Computed values

crystal	system	method	remark	result
TiN(100) surface without adsorbates	reaction H2 → H* + H* (dissociative adsorption), in-plane supercell area 1.16 nm²	transition-state theory on rev-vdW-DF2//r2SCAN+rVV10	r2SCAN+rVV10 missed its lab check on barriers	log10 of the number of barrier crossings per second per free site from the gas at 1 Torr, 100 °C -6.9; log10 of the number of barrier crossings per second per free site from the gas at 1 Torr, 200 °C -4.7; log10 of the number of barrier crossings per second per free site from the gas at 1 Torr, 300 °C -3.2; log10 of the number of barrier crossings per second per free site from the gas at 1 Torr, 400 °C -2.2
tetragonal-phase ZrO2 (P42/nmc) with substitutional nitrogen on 6.25% of the anion sublattice and 3.12% of oxygen sites left empty as compensating vacancies	fully relaxed Zr32O58N4 supercell	r2SCAN+rVV10	not checked against measurements	⟨ε∞⟩ 5.33